First-principles data

crystal; space group; system; functional; result
Ru₃WGe₄; R3, no. 146; -; PBEsol+DMFT; "largest long-lived d-shell local moment in the paramagnetic state 0.117 Bohr magnetons; largest instantaneous d-electron local moment 1.480 Bohr magnetons; quasiparticle mass enhancement 1.103"
TiSi₃C₄; P3m1, no. 156; under an applied pressure of 7.5 GPa; PBEsol+DMFT; "largest long-lived d-shell local moment in the paramagnetic state 0.021 Bohr magnetons; largest instantaneous d-electron local moment 1.474 Bohr magnetons"